First-principles data

| Crystal | Space group | Functional | Result |
|---|---|---|---|
| UPb | I41/amd | LDA | net spin moment 1.28 μ_B/atom |
| VAuF6 | #148 | PBEsol | me* 3.00 m_e |